Simulation summary

According to r2SCAN meta-GGA, Nb2Mn3Ge in #194 has a shortest Mn–Mn distance of 2.41 Å, a nearest-neighbour bond length d(Mn–Ge) of 2.53 Å and a nearest-neighbour bond length d(Nb–Mn) of 2.92 Å.
At the r2SCAN meta-GGA level, Nd4Si2O7Se3 in I41/amd shows a nearest-neighbour bond length d(Si–O) of 1.63 Å, a nearest-neighbour bond length d(Nd–O) of 2.39 Å and a nearest-neighbour bond length d(Nd–Se) of 2.95 Å.
At the r2SCAN meta-GGA level, ZrTi2PdN in #123 shows a nearest-neighbour bond length d(Ti–N) of 2.05 Å, a nearest-neighbour bond length d(Zr–N) of 2.21 Å and a nearest-neighbour bond length d(Zr–Pd) of 2.90 Å.
According to r2SCAN meta-GGA, Ca3Mg7Pt4 in #12 has a nearest-neighbour bond length d(Mg–Pt) of 2.64 Å and a nearest-neighbour bond length d(Ca–Pt) of 3.03 Å.
According to r2SCAN+rVV10, Cs3TlO2 in #59 has a nearest-neighbour bond length d(Tl–O) of 2.22 Å and a nearest-neighbour bond length d(Cs–O) of 2.84 Å.
At the r2SCAN meta-GGA level, NdPtSi in I41md shows a nearest-neighbour bond length d(Pt–Si) of 2.41 Å and a nearest-neighbour bond length d(Nd–Pt) of 3.14 Å.
At the r2SCAN meta-GGA level, TaVGa in #74 shows a shortest V–V distance of 2.48 Å, a nearest-neighbour bond length d(V–Ga) of 2.53 Å and a nearest-neighbour bond length d(Ta–Ga) of 2.92 Å.
At the r2SCAN+U level, RbNiRu2O8 in #12 shows a nearest-neighbour bond length d(Ru–O) of 1.73 Å, a nearest-neighbour bond length d(Ni–O) of 1.97 Å and a nearest-neighbour bond length d(Rb–O) of 2.94 Å.
According to r2SCAN meta-GGA, TaMn3Ni12 in P4/mmm has a nearest-neighbour bond length d(Mn–Ni) of 2.49 Å, a shortest Ni–Ni distance of 2.51 Å and a nearest-neighbour bond length d(Ta–Ni) of 2.53 Å.
According to r2SCAN meta-GGA, ZrTi2Ni in #63 has a nearest-neighbour bond length d(Ti–Ni) of 2.36 Å and a nearest-neighbour bond length d(Zr–Ni) of 2.69 Å.
At the r2SCAN meta-GGA level, Y2CoIr4Si3 in #115 shows a nearest-neighbour bond length d(Ir–Si) of 2.36 Å, a nearest-neighbour bond length d(Co–Ir) of 2.42 Å and a nearest-neighbour bond length d(Y–Ir) of 3.11 Å.
According to r2SCAN meta-GGA, CaUO2(SeO3)2 in P-1 has a nearest-neighbour bond length d(Se–O) of 1.67 Å, a nearest-neighbour bond length d(U–O) of 1.78 Å and a nearest-neighbour bond length d(Ca–O) of 2.33 Å.